Computed values

According to r²SCAN, Nb₃RhN (No. 63) has a theoretical electronic band gap of 0.0 eV.